Computed values

ordered Ta0.5Nb0.5N (Pmm2, #25) | GGA-PBE | density of states within about 0.2 eV of the Fermi level: 0.058 states/eV per atom
Ag3Cu2NiSn2 (Pm, #6), -2.25% biaxial strain in the (001) plane, other dimensions held | GGA-PBE | density of states within about 0.2 eV of the Fermi level: 0.373 states/eV per atom | energy relative to the unstrained cell: 12.56 meV/atom | mean in-plane stress, positive in tension: -5.530 GPa
Be (P63/mmc) | RPBE | density of states within about 0.2 eV of the Fermi level: 0.055 states/eV per atom
TiCr3O6 (R3), +4.5% shear strain between [1-100] and [0001] | LDA+U | density of states within about 0.2 eV of the Fermi level: 0.450 states/eV per atom | spin polarisation near the Fermi level: 5.65 % | largest spin moment on one atom: 3.183 μB
In2NAs (R3m, #160) | GGA-PBE | density of states within about 0.2 eV of the Fermi level: 0.196 states/eV per atom
TaWCrC (P-3m1, #164) | GGA-PBEsol | density of states within about 0.2 eV of the Fermi level: 0.798 states/eV per atom
FeCo3PtNi3 (P-4m2, #115), +1.6% uniaxial strain along [001] | GGA-PBE | density of states within about 0.2 eV of the Fermi level: 1.014 states/eV per atom | spin polarisation near the Fermi level: -63.58 % | largest spin moment on one atom: 2.700 μB
IrWO5 (Amm2, #38), +1.6% biaxial strain in the (001) plane, other dimensions held | rSCAN | density of states within about 0.2 eV of the Fermi level: 0.262 states/eV per atom | energy relative to the unstrained cell: 12.53 meV/atom | mean in-plane stress, positive in tension: 9.535 GPa
W2MoGe2Si4 (Cm, #8) | GGA-PBEsol | density of states within about 0.2 eV of the Fermi level: 0.126 states/eV per atom
ZrVPd2Si4 (P4/mmm) | GGA-PBEsol | density of states within about 0.2 eV of the Fermi level: 0.514 states/eV per atom
AuCuAl (P3m1, #156), at 9 GPa | GGA-PBEsol | density of states within about 0.2 eV of the Fermi level: 0.286 states/eV per atom | mean Fermi velocity: 9.010 10⁵ m/s
Pd5PbSn (R3m) | GGA-PBEsol | density of states within about 0.2 eV of the Fermi level: 0.556 states/eV per atom
WC-type MoP | GGA-PBEsol | density of states within about 0.2 eV of the Fermi level: 0.384 states/eV per atom | mean Fermi velocity: 6.316 10⁵ m/s
PdNiGeSi (Pmn2_1, #31), +4.5% biaxial strain in the (001) plane, other dimensions held | TPSS | density of states within about 0.2 eV of the Fermi level: 0.291 states/eV per atom | energy relative to the unstrained cell: 54.01 meV/atom | mean in-plane stress, positive in tension: 12.20 GPa
TiGeSi (F222), +0.5% biaxial strain in the (001) plane | GGA-PBEsol | density of states within about 0.2 eV of the Fermi level: 0.358 states/eV per atom | energy relative to the unstrained cell: 0.495 meV/atom | mean in-plane stress, positive in tension: 1.408 GPa
Ta3Nb5 (Pmmm) | LDA | density of states within about 0.2 eV of the Fermi level: 1.477 states/eV per atom
PbGe (P63mc) | r²SCAN | density of states within about 0.2 eV of the Fermi level: 0.098 states/eV per atom | energy relative to the I-4m2 structure: -85.45 meV/atom
TiMoSe2 (P-3m1, #164) | GGA-PBE | density of states within about 0.2 eV of the Fermi level: 0.778 states/eV per atom | mean Fermi velocity: 3.503 10⁵ m/s
CrMoN2 (R-3m, #166) | GGA-PBE (remark: not the ground state) | density of states within about 0.2 eV of the Fermi level: 0.568 states/eV per atom | spin polarisation near the Fermi level: 37.72 % | largest spin moment on one atom: 2.646 μB
ReSeTe (P-6m2) | LDA | density of states within about 0.2 eV of the Fermi level: 0.924 states/eV per atom | largest spin moment on one atom: 0.000 μB
PtCo2Ni (P3m1) | GGA-PBE | density of states within about 0.2 eV of the Fermi level: 0.871 states/eV per atom | mean Fermi velocity: 3.587 10⁵ m/s | spin polarisation near the Fermi level: -60.46 % | largest spin moment on one atom: 1.761 μB
GaAs (Fm-3m, #225), on the lattice of InAs | GGA-PBE | density of states within about 0.2 eV of the Fermi level: 0.727 states/eV per atom | mean Fermi velocity: 8.185 10⁵ m/s
Ru2N (R-3m, #166), +1.8% shear strain between [0001] and [1-100] | r²SCAN | density of states within about 0.2 eV of the Fermi level: 1.048 states/eV per atom | mean Fermi velocity: 4.353 10⁵ m/s | energy relative to the unstrained cell: 0.526 meV/atom | shear stress: 0.848 GPa
rock-salt TiC (Fm-3m), +1.5% biaxial strain in the (001) plane | GGA-PBE | density of states within about 0.2 eV of the Fermi level: 0.152 states/eV per atom | mean Fermi velocity: 5.691 10⁵ m/s | energy relative to the unstrained cell: 6.405 meV/atom | mean in-plane stress, positive in tension: 7.928 GPa
Cu3GeO4 (Cm, #8), at 12 GPa | r2SCAN+rVV10 | density of states within about 0.2 eV of the Fermi level: 0.782 states/eV per atom
Sc2AlAs3 (P-6m2, #187) | rSCAN | density of states within about 0.2 eV of the Fermi level: 0.165 states/eV per atom
Cu2PbPAs (P4mm) | rSCAN | density of states within about 0.2 eV of the Fermi level: 0.354 states/eV per atom
Pt3Se2Te4 (C2/m, #12), C2/m order with 50% unlike pairs | r2SCAN+D3(BJ) | density of states within about 0.2 eV of the Fermi level: 0.255 states/eV per atom | energy relative to the Cm order: 0.456 meV/atom
AgGaSSe (R3m), on the lattice of InGaSSe | optB88-vdW | density of states within about 0.2 eV of the Fermi level: 0.925 states/eV per atom | mean Fermi velocity: 2.999 10⁵ m/s
LaPt2Si (R-3m), on the lattice of LaNi2Si | LDA | density of states within about 0.2 eV of the Fermi level: 0.449 states/eV per atom | mean Fermi velocity: 6.535 10⁵ m/s
MnCu3 (Cmmm), -0.75% uniaxial strain along [010] | GGA-PBEsol (remark: not the ground state) | density of states within about 0.2 eV of the Fermi level: 0.469 states/eV per atom | mean Fermi velocity: 4.301 10⁵ m/s | spin polarisation near the Fermi level: -30.57 % | largest spin moment on one atom: 3.168 μB | energy relative to the unstrained cell: 0.188 meV/atom | uniaxial stress, positive in tension: -0.569 GPa
BiFeO3 (R3c, #161), +1% biaxial strain in the (10-10) plane | GGA-PBEsol | density of states within about 0.2 eV of the Fermi level: 0.641 states/eV per atom | spin polarisation near the Fermi level: -63.69 % | largest spin moment on one atom: 2.407 μB; vs measured: unstrained BiFeO3 (perovskite, R3c): ordered moment = 3.7 μB (for Fe, neutron diffraction)